Computed values

Task: estimate the DD-PBE0 on HSE06 geometries result for the Al_Y–Al_Y center in bixbyite Y₂O₃ (charge +1, spin 1/2, on the Y site with 6 O at a mean 2.28 Å and the Y site with 6 O at a mean 2.28 Å, about C1 symmetry, nucleus: Y with 6 O at 2.21 to 2.50 Å, 2.5 Å from the atom with the most spin, mean of 2 alike) (remark: a lower, rearranged state exists; the isotropic part lacks core polarization).
Answer: isotropic ⁸⁹Y hyperfine coupling a 4.61 MHz and axial ⁸⁹Y hyperfine coupling b (A∥ = a + 2b) 0.20 MHz